First-principles data

| compound | symmetry | theory | result |
|---|---|---|---|
| ZnCm2TiO6 | P21/c | r²SCAN | volume 12.0 Å³ per atom |
| LaPd₂Sn₃ | Pbcm | r²SCAN | electrons per atom (filled shells, Sn 5s) 1.4; band centre from the Fermi level (filled shells, Sn 5s) -7.42 eV; electrons per atom (filled shells, Sn 5p) 2.6; band centre from the Fermi level (filled shells, Sn 5p) -2.92 eV |
| Rb₂Na₁₂Te₇ | P6̄ | r²SCAN+rVV10 | energy above hull 2 meV/atom; cohesive energy 2.69 eV/atom; density 3.41 g/cm³; formation energy with spin-orbit coupling -1.125 eV/atom |
| Cr₃Ni₁₂In | P4/mmm | r²SCAN | electrons per atom (filled shells, Cr 3d) 5.1; band centre from the Fermi level (filled shells, Cr 3d) -2.45 eV; electrons per atom (filled shells, Ni 3d) 8.8; band centre from the Fermi level (filled shells, Ni 3d) -2.03 eV; electrons per atom (filled shells, In 5s) 1.3; band centre from the Fermi level (filled shells, In 5s) -6.83 eV |
| Cu₂Mg₃(AsO₄)₃ | C2/c | r²SCAN+U | energy of formation -1.93 eV per atom |
| TiRhAuZn | P4mm | r²SCAN | mean Bader basin volume (Ti) 9.8 Å³; mean Bader basin volume (Rh) 18.4 Å³; mean Bader basin volume (Au) 21.0 Å³; mean Bader basin volume (Zn) 11.6 Å³ |
| Li₄ZrF₈ | Pnma | r²SCAN | mean electron mass 7.40 electron masses |
| Y₂Au₃Zn₂ | Cmcm | r²SCAN | unscreened plasma energy of free electrons 3.87 eV; least unscreened plasma energy over polarisations 2.59 eV; lowest plasmon 12.41 eV; plasmonic quality −ε1/ε2 at 633 nm 0.91; sunlight absorbed by an opaque piece 32 %; daylight through a 10 nm film 35 % |
| NiGaCrO₄ | Imma | r²SCAN+U | Curie Weiss temperature -72 K |
| C₇H₄N₂O₂Se | P2₁ | r²SCAN+rVV10 | mean electron mass 16.00 electron masses |
| La2Pt4SnSb3 | P-4m2 | r²SCAN | mean Bader basin volume (La) 22.9 Å³; mean Bader basin volume (Pt) 24.5 Å³; mean Bader basin volume (Sn) 20.2 Å³; mean Bader basin volume (Sb) 21.6 Å³ |
| Ta₂Nb₅Sn | I4/mmm | r²SCAN | interband ε2 (0.5 eV) 76; interband ε2 (0.75 eV) 56; interband ε2 (1 eV) 51; interband ε2 (1.25 eV) 48; interband ε2 (1.5 eV) 40; interband ε2 (2 eV) 19 |
| Tl₃Cu₂SnBr₉ | P3̄m1 | r²SCAN+rVV10 | states at Fermi level with spin-orbit coupling 0.28 per eV per atom |
| YOCl | R-3m | HSE06 | calculated band gap 5.79 eV |
| La2ZrAg | P4/mmm | r²SCAN | states at the Fermi level per eV per atom of its element (La 5d) 1.01; states at the Fermi level per eV per atom of its element (La 4f) 0.092; states at the Fermi level per eV per atom of its element (Zr 4d) 0.91; states at the Fermi level per eV per atom of its element (Ag 4d) 0.056 |
| Fe₄Ir₅Ga | P4/mmm | r²SCAN | shear modulus 94.9 GPa; Young's modulus 253 GPa; Poisson ratio 0.33; density 15.5 g/cm³; hydrostatic bulk modulus 256 GPa; universal anisotropy index 2.0 |